First-principles data

Crystal; Space group; Theory; Isochoric specific heat capacity (298 K) [J/g·K]
tetragonal zinc silicate; I-42m, #121; DFT-r2SCAN; 0.549